First-principles data

With DFT-LDA, we obtain for a sheet of SnGeSSe3 (Pm) (2 layers) (remark: doubtful) an E_vac − E_VBM of 5.8 eV. Calculations on SnHfO4 (I41/amd) with DFT (PBE) yield a volume of 13 Å³ per atom. Calculations on a C-for-N substitution (site 3 of 3) in BaSi6N8 (Imm2) (site fraction 1/16) with DFT (PBE) yield a ΔE_sub of 3.8 eV. With DFT (PBEsol), we obtain for potassium tetrabromopalladate(II) (P4/mmm) (remark: doubtful) an average ε∞ of 3.194 and an orientationally averaged refractive index in the long-wavelength limit of 1.787.